DFT results

r2SCAN gives TaNbO5 in Cm (remark: doubtful: it relaxed to a cell whose proportions differ from the given one's by over 8%) a volume of 17.3 Å³ per atom.
r²SCAN+rVV10 predicts that CsRbBr2I4 in R-3m has a volume of 42.1 Å³ per atom.
r2SCAN gives Al2PbZrO6 in R3 (R3-ordered, unlike-pair fraction 23%) a volume of 11.3 Å³ per atom.
SevenNet-l3i5 (machine-learned potential) gives VCu3 in P63/mmc a volume of 12.5 Å³ per atom.